First-principles data

C24H16Au2N8Pt (No. 2) / r2SCAN+rVV10 / electrons per atom (filled shells, N 2p): 3.5 / band centre from the valence band top (filled shells, N 2p): -3.95 eV / electrons per atom (filled shells, H 1s): 0.7 / band centre from the valence band top (filled shells, H 1s): -6.18 eV
C15H11Br2MnN3 (No. 15) / r2SCAN+rVV10 / electrons per atom (filled shells, Mn 3d): 5.2 / band centre from the valence band top (filled shells, Mn 3d): -2.13 eV / electrons per atom (filled shells, C 2p): 2.6 / band centre from the valence band top (filled shells, C 2p): -5.94 eV / electrons per atom (filled shells, N 2p): 3.4 / band centre from the valence band top (filled shells, N 2p): -5.31 eV
Ag2Ga6Al (No. 187) / r2SCAN meta-GGA / electrons per atom (filled shells, Al 3p): 1.9 / band centre from the Fermi level (filled shells, Al 3p): -4.60 eV
Sc5Al2Te2 (Cmce) / r2SCAN meta-GGA / electrons per atom (filled shells, Te 5p): 4.6 / band centre from the Fermi level (filled shells, Te 5p): -4.26 eV
LaMgAg4Al2 (No. 166) / r2SCAN meta-GGA / electrons per atom (filled shells, Al 3p): 2.8 / band centre from the Fermi level (filled shells, Al 3p): -2.60 eV
SrLaCuSe3 (No. 62) / r2SCAN+rVV10 / electrons per atom (filled shells, La 5d): 1.8 / electrons per atom (filled shells, La 4f): 0.2 / band centre from the valence band top (filled shells, La 4f): -1.73 eV / electrons per atom (filled shells, Cu 3d): 9.7 / band centre from the valence band top (filled shells, Cu 3d): -1.87 eV / electrons per atom (filled shells, Se 4p): 4.9
La2InGa2 (No. 12) / r2SCAN meta-GGA / electrons per atom (filled shells, In 5p): 1.9 / band centre from the Fermi level (filled shells, In 5p): -2.88 eV / electrons per atom (filled shells, Ga 4s): 1.1 / band centre from the Fermi level (filled shells, Ga 4s): -6.25 eV / electrons per atom (filled shells, Ga 4p): 2.1 / band centre from the Fermi level (filled shells, Ga 4p): -2.12 eV
Nb14MoIn (No. 123) / r2SCAN meta-GGA / electrons per atom (filled shells, In 5p): 2.3 / band centre from the Fermi level (filled shells, In 5p): -2.78 eV